Simulation summary

Calculations on Nb5Mo3 in P4/mmm (at 4.5 GPa) with DFT-PBEsol (remark: without LO-TO splitting) yield an ω_max(Γ) of 264 cm^-1.
With DFT-PBEsol, we obtain for NiSnF6 in R-3 a frequency of the lowest Γ-point optical mode (negative values denote imaginary frequencies) of 123.1 cm^-1.
Calculations on NaAsS2 in Pm with WC (remark: doubtful) yield a mh* (harmonic average over directions) of 0.230 m₀.
With HISS, we obtain for NbTiZnIn in P4mm a density of states N(E) averaged over approximately EF ± 0.2 eV of 0.370 states/eV per atom and an average Fermi velocity of 5.338 10⁵ m/s.